According to r2SCAN, rock-salt SrO (under 4 GPa) (remark: doubtful) has a hole mass (harmonic mean over directions) of 0.860 m_e.
According to HISS, VSbO5 (C2/c) has a calculated smallest direct gap of 4.571 eV.
At the PET-OMat-S (machine-learned potential) level, Zr4IrGa (I422) shows a shear modulus (Hill average) of 23.06 GPa, a Young's modulus (Hill average) of 64.79 GPa, an elastic constant C11 of 144.6 GPa, an elastic constant C12 of 120.3 GPa, an elastic constant C13 of 89.78 GPa and an elastic constant C33 of 140.4 GPa.
At the PBEsol level, CuGaSnTe4 (I-4) (same cell size and shape as CuAlSnTe4) shows a density of states within about 0.2 eV of the Fermi level of 0.085 states/eV per atom.
According to PET-OMat-S (machine-learned potential), In4Al2PSb5 (P3m1) has an elastic constant C44 of 17.61 GPa, a Poisson's ratio (Hill average) of 0.296, a Vickers hardness (empirical estimate) of 2.984 GPa, a longitudinal speed of sound in a polycrystal of 3.738 km/s, a transverse speed of sound in a polycrystal of 2.010 km/s and an elastic Debye temperature of 209.1 K.
According to BEEF-vdW, SrPtPdZn (R3m) has a density of states within about 0.2 eV of the Fermi level of 0.339 states/eV per atom and a mean Fermi velocity of 6.515 10⁵ m/s.
According to r2SCAN, Sr2MgAu (Amm2) has an electron-phonon coupling constant λ of 0.320 and an electrons' mean free path at 300 K of 7.652 nm.
According to PET-MAD-S 1.6+D3(BJ) (machine-learned potential), Na3LuF6 (R3) (remark: without LO-TO splitting) has a highest zone-center phonon frequency of 477 cm-1.
According to r2SCAN+D3(BJ), TiAuCl6 (P-1) (same cell size and shape as ZrAuCl6) (remark: without LO-TO splitting) has a highest zone-center phonon frequency of 391 cm-1.
According to HSE06, VAgSi2 (P4/mmm) has a calculated band gap of 0.0 eV.
At the rVV10 level, TiWS2Te2 (P-6m2) (uniaxially strained by -2% along [11-20]) (remark: doubtful: the cells may be in different spin or electronic states, so their differences needn't come from the stated change) shows a net magnetic moment of 0.0 μB/atom.
In the lab, MoB2 (P6/mmm) shows a = 3.05, c = 3.113 Å (AlB2 type) and a density of 7.8 g/cm³ (hexagonal). At the PBEsol level, alpha-MoB2 (P6/mmm) shows a lattice constant a of 3.019 Å, a lattice constant c of 3.285 Å, a density of 7.532 g/cm³ and a mean distance to the nearest neighbour of 1.960 Å.
At the r2SCAN level, Sr2SnO2SeS (Cm) (+0.5% biaxial strain parallel to (100)) shows an energy relative to the unstrained cell of 0.374 meV/atom and a mean in-plane stress, positive in tension of 0.574 GPa.
According to r2SCAN+D3(BJ), vacancy-ordered double perovskite Cs2HfBr6 (I4/m starting geometry) has a lowest optical phonon at the zone centre (negative if imaginary) of 35.65 cm⁻¹, a mean electronic relative permittivity of 3.259, a long-wavelength refractive index (mean over directions) of 1.805 and a birefringence (extraordinary less ordinary index) of 0.000.
According to PBEsol, Al2Ir (C2/m) has a longitudinal speed of sound in a polycrystal of 5.075 km/s, a transverse speed of sound in a polycrystal of 2.682 km/s and an elastic Debye temperature of 366.8 K.
At the HSE12s+SOC level, BaPdZn2 (R-3m) (+1.2% biaxial strain in the (0001) plane) shows a density of states within about 0.2 eV of the Fermi level of 0.544 states/eV per atom, a mean Fermi velocity of 5.658 10⁵ m/s, an energy relative to the unstrained cell of 2.460 meV/atom and a mean in-plane stress, positive in tension of 1.431 GPa.